Simulation summary

| compound | space group | functional | result | expt. |
|---|---|---|---|---|
| Cs3GaO3 | C2/m | DFT (r2SCAN) | density 5.24 g/cm³; energy above competing phases -84 meV/atom; cohesive energy 3.60 eV/atom | - |
| Sc₂SiS | R3̄m | DFT (r2SCAN) | density 3.24 g/cm³; energy above competing phases 81 meV/atom; cohesive energy 5.34 eV/atom; states at Fermi level 0.24 per eV per atom | - |
| Ba3Ta4O12 | P4/mmm | DFT (r2SCAN) | density 8.33 g/cm³; energy above competing phases 25 meV/atom; cohesive energy 7.00 eV/atom; states at Fermi level 0.20 per eV per atom | - |
| rubidium peroxide | Immm | DFT (r2SCAN) | density 3.80 g/cm³; energy above competing phases -94 meV/atom; cohesive energy 2.91 eV/atom | density = 3.8 g/cm³ (orthorhombic, 298 K) |
| RbY3Pt8 | R3m | DFT (r2SCAN) | density 13.87 g/cm³; energy above competing phases 105 meV/atom; cohesive energy 5.78 eV/atom; states at Fermi level 0.70 per eV per atom | - |
| CaMg₁₄FeSi₈O₃₂ | P1̄ | r²SCAN+U | density 3.30 g/cm³; energy above competing phases 17 meV/atom | - |
| Ba24Bi15O60(NO4) | R3m | DFT (r2SCAN) | density 6.54 g/cm³; energy above competing phases 111 meV/atom; cohesive energy 4.48 eV/atom | - |
| tetragonal SrHfO3 | I4/mcm | r²SCAN+rVV10 | density 7.69 g/cm³; energy above competing phases 7 meV/atom; cohesive energy 7.14 eV/atom | SrHfO3 (perovskite): density = 7.74 g/cm³ (from unit-cell volume) |
| CaAg₆Si₂ | P4/mmm | DFT (r2SCAN) | density 7.48 g/cm³; energy above competing phases 25 meV/atom; cohesive energy 3.33 eV/atom; states at Fermi level 0.29 per eV per atom | - |
| beta-iron monoboride | Pnma | DFT (r2SCAN) | density 6.81 g/cm³; energy above competing phases 20 meV/atom; states at Fermi level 0.42 per eV per atom | density = 6.75 g/cm³ |
| Lu2HgO4 | Fd-3m | DFT (r2SCAN) | density 9.72 g/cm³; energy above competing phases 85 meV/atom; cohesive energy 5.71 eV/atom | - |
| Ta₃Au₄ | I4/mmm | DFT (r2SCAN) | density 18.11 g/cm³; energy above competing phases 65 meV/atom; cohesive energy 5.43 eV/atom; states at Fermi level 0.70 per eV per atom | - |
| barium tellurite | P2₁/m | DFT (r2SCAN) | density 5.54 g/cm³; energy above competing phases -27 meV/atom; cohesive energy 4.66 eV/atom | - |
| Sc₅BS₄ | I4/m | DFT (r2SCAN) | density 3.50 g/cm³; energy above competing phases 14 meV/atom; cohesive energy 5.68 eV/atom; states at Fermi level 0.31 per eV per atom | - |
| CaRuO₄ | Cmcm | DFT (r2SCAN) | density 4.43 g/cm³; energy above competing phases 110 meV/atom; cohesive energy 5.00 eV/atom; states at Fermi level 0.30 per eV per atom | - |
| Fe3Co4Ge2 | P-3m1 | DFT (r2SCAN) | density 8.77 g/cm³; energy above competing phases 5 meV/atom; cohesive energy 4.71 eV/atom; states at Fermi level 0.22 per eV per atom | - |
| Ba₂₄Ge₇TaO₄₀ | I4̄m2 | DFT (r2SCAN) | density 6.11 g/cm³; energy above competing phases 37 meV/atom; cohesive energy 5.49 eV/atom; states at Fermi level 0.04 per eV per atom | - |
| Mg₂Pt₃Ga | R3̄m | DFT (r2SCAN) | density 11.74 g/cm³; energy above competing phases 46 meV/atom; cohesive energy 4.69 eV/atom; states at Fermi level 0.23 per eV per atom | - |
| Mg₃₁PtC₄₈ | Cm | DFT (r2SCAN) | density 2.91 g/cm³; energy above competing phases 171 meV/atom; cohesive energy 5.16 eV/atom | - |
| Pt₇Sn₈MoS₈ | P1 | DFT (r2SCAN) | density 9.37 g/cm³; energy above competing phases 113 meV/atom; cohesive energy 4.53 eV/atom | - |
| Zr₃Co₈In | P3m1 | DFT (r2SCAN) | density 8.54 g/cm³; energy above competing phases 53 meV/atom; cohesive energy 4.96 eV/atom; states at Fermi level 0.96 per eV per atom | - |
| AuTh₄Se₃ | I4/mmm | r²SCAN+rVV10 | density 10.58 g/cm³; energy above competing phases -10 meV/atom; cohesive energy 6.18 eV/atom; states at Fermi level 0.63 per eV per atom | - |
| LaPd₂As | Pnma | DFT (r2SCAN) | density 8.77 g/cm³; energy above competing phases 79 meV/atom; cohesive energy 4.76 eV/atom; states at Fermi level 0.06 per eV per atom | - |
| Ge2As2Te5 | P-3m1 | r²SCAN+rVV10 | density 6.31 g/cm³; cohesive energy 2.98 eV/atom | density = 6.3 g/cm³ (trigonal, X-ray density) |